the aqueous cleavage of the Zr-N bond of Zr(OH)3-NH2 (a cluster model of the oxidised surface of a nitride of Zr) by H3PO4, 3 further explicit waters, etchant at 1 mol/L, an alternative to the lowest path found, a path on which the metal first binds the new group / ωB97M-V/SMD//B3LYP-D4 (remark: this method missed its lab check; rough, as a constrained structure stands in for a saddle; the metal has fewer neighbors than in many solids, so may react far more easily than its film; the metal may hold too few waters; ωB97M-V's barriers on metals are below measured ones) / activation free energy at 25 °C (largest rise from the reactants or any earlier minimum): 49.5 kJ mol⁻¹
acid attack by aqueous H3O⁺ that hydrolyzes the Si-N bond of the Si oxynitride model cluster Si(NHSiH3)(OSiH3)(OH)-NHSiH3, 1 M etchant plus 3 more explicit water molecules, associative channel, second alternative to the lowest channel identified / ωB97M-V/C-PCM//B3LYP-D4 (remark: this method missed its lab check; ωB97M-V's Si-N barriers are far below those from measured etch rates) / activation free energy at 25 °C (largest rise from the reactants or any earlier minimum): 53.6 kJ mol⁻¹